First-principles data

splitting of CH3OH* into CH3* and OH* on the (0001) face of ruthenium with preadsorbed oxygen at 5.9 × 10¹⁴ cm⁻², slab cell with a surface area of 1.02 nm²; rev-vdW-DF2 (remark: this method missed its lab check on clean surfaces' barriers); activation energy from the adsorbed reactant: 1.95 eV; Ea,rev (from separately adsorbed products): 1.93 eV; saddle-point energy with respect to the gaseous reactant: 0.92 eV; transition-state energy relative to that on the clean surface, both referenced to the gas phase: -0.01 eV